Ho(0001) on TbPO<sub>4</sub>(100) | r²SCAN+rVV10 with HSE06 band edges (remark: this method failed a lab check: a barrier's change between two metals on one substrate; 4f levels left out) | electron barrier height: 2.11 eV | hole barrier height: 5.80 eV
TiSi2 on CdZnTe2(001) | r²SCAN with HSE06 band edges (remark: this method failed a lab check: a barrier's change between two contacts on one III–V crystal; this method failed a lab check: a barrier's change between two nitrides or other such compounds on Si or Ge) | electron barrier height: 0.708 eV | hole barrier height: 0.769 eV
Ti<sub>2</sub>GaC(0001) on BeO(0001)A | r²SCAN+rVV10 with HSE06 band edges (remark: this method failed a lab check: a barrier's change between two metals on one substrate) | electron barrier height: 4.41 eV | hole barrier height: 5.18 eV
TiAl<sub>3</sub>(101) on Cu<sub>2</sub>HgSiS<sub>4</sub>(010) | r²SCAN+rVV10 with HSE06 band edges (remark: this method failed a lab check: a barrier's change between two metals on one substrate) | electron barrier height: 0.410 eV | hole barrier height: 1.23 eV
Mg on InGaP2(001) | r²SCAN with HSE06 band edges (remark: this method failed a lab check: a barrier's change between two contacts on one III–V crystal; this method failed a lab check: a barrier's change between two nitrides or other such compounds on Si or Ge) | electron barrier height: 0.686 eV | hole barrier height: 1.05 eV
Mg(10-11) on AlInAs<sub>2</sub>(100) [zincblende (110)] | r²SCAN+rVV10 with HSE06 band edges (remark: this method failed a lab check: a barrier's change between two metals on one substrate) | electron barrier height: 0.570 eV | hole barrier height: 0.828 eV
WSi<sub>2</sub> on an InP(110) substrate | r²SCAN with HSE06 band edges (remark: this method failed a lab check: a barrier's change between two contacts on one III–V crystal; this method failed a lab check: a barrier's change between two nitrides or other such compounds on Si or Ge) | electron barrier height: 0.198 eV | hole barrier height: 1.14 eV
ErMg(110) on ZnSnF<sub>6</sub>(01-12) | r²SCAN+rVV10 with HSE06 band edges (remark: this method failed a lab check: a barrier's change between two metals on one substrate; 4f levels left out) | electron barrier height: 0.665 eV | hole barrier height: 5.66 eV